[DFT-r2SCAN] Ba2O6TaZr (space group Fm-3m), (100) surface, outermost layer half a layer of Ba2O2, subsurface ZrTaO4: workfunction = 2.0 eV
[DFT-r2SCAN] CRu3Zr (space group Pm-3m), (111) surface, outermost layer half a layer of C, subsurface ZrRu3: workfunction = 5.0 eV
[r2SCAN+rVV10] Ge3SbSe6 (space group P2_1/m), (10-1) surface, outermost layer Se, subsurface Sb, Se and GeSe: workfunction = 4.8 eV
[DFT-r2SCAN] Ca4In2N (space group I41/amd), (103) surface, ending in Ca2In over Ca2InN: workfunction = 3.0 eV
[DFT-r2SCAN] C3La2Ni5 (space group P4/mbm), (001) surface, outermost layer half a layer of La2Ni, subsurface Ni4C3: workfunction = 2.1 eV
[DFT-r2SCAN] SrMg9Al2 (space group I41/amd), (101) surface, ending in Sr over 2 Mg: workfunction = 3.2 eV
[DFT-r2SCAN] La2Pd4InGa (space group P-3m1), (0001) surface, ending in half a plane of Pd over In: workfunction = 4.1 eV
[DFT-r2SCAN] AuGd (space group Cmcm), (001) surface, outermost layer AuGd, subsurface AuGd: workfunction = 3.4 eV
[DFT-r2SCAN] L21 GeMnPd2, (100) surface, outermost layer 2 Pd, subsurface MnGe: workfunction = 4.7 eV
[DFT-r2SCAN] A15 Nb3Si, (100) surface, outermost layer half a layer of Nb, subsurface Nb2Si: workfunction = 3.8 eV
[DFT-r2SCAN] Cr2Zr (space group I4_1/amd), (110) surface, outermost layer half a layer of Cr, subsurface Zr: workfunction = 3.9 eV
[DFT-r2SCAN] β-PaH3 (space group Pm-3n), (210) surface, ending in H over 4 H: workfunction = 2.9 eV
[DFT-r2SCAN] SnYb2 (space group P6_3/mmc), (0001) surface, outermost layer YbSn, subsurface Yb: workfunction = 3.4 eV
[DFT-r2SCAN] ErRhSn (space group P-62m), (11-21) surface, outermost layer Rh, subsurface Sn: workfunction = 4.3 eV
[DFT-r2SCAN] hexagonal dinickel phosphide, (11-21) surface, outermost layer 2 P, subsurface 2 Ni: workfunction = 5.0 eV
[DFT-r2SCAN] Fe3Rh4Zn (space group R-3m), (0001) surface, ending in Zn over Rh: workfunction = 4.6 eV